Simulation summary

[HSE06@PBE] AgInTeS in I2₁2₁2₁, -1% strain applied along the [100] axis: theoretical direct gap Eg,dir = 1.034 eV
[N12] NaHSe in P4/nmm (remark: doubtful: it includes the strain energy of another functional's geometry): heat of formation = -0.47 eV per atom; vs expt.: NaHSe (II, R-3m): formation enthalpy -27.8 kcal/mol
[LDA (VWN)] Sc₃Rh₂Pt in P4/mmm, (001) biaxial strain, ε = -2% (remark: doubtful: the k-mesh, or the interpolation on it, may be too coarse): electronic DOS in a window of about ±0.2 eV centered on the Fermi energy = 0.424 states/eV per atom
[rev-vdW-DF2] ordered CrTeCl₀.₅I₀.₅ in Pmm2: volumetric mass density = 5.366 g/cm3, mean nearest-neighbour (NN) spacing = 2.606 Å, unit-cell parameter a = 3.761 Å, cell length b = 5.433 Å, length of lattice vector c = 7.898 Å, ⟨dNN⟩ (Te site, 4-fold coordination) = 2.732 Å
[GGA-PBEsol] Ga4AlInN6 in Cmmm, -1.6% uniaxial strain along [001] (remark: without LO-TO splitting): maximum zone-center phonon frequency (no LO-TO splitting) = 725 cm^-1
[GGA-PBEsol] K₂AgCoCl₆ in P3̄m1: bulk modulus B = 14 GPa
[mBEEF] SnPbGe₂ in Pmc2₁ (remark: doubtful: it includes the strain energy of another functional's geometry): heat of formation = 0.15 eV per atom
[HSE] MgCu₂SiS₄ in I4̄2m: heat of formation = -0.84 eV per atom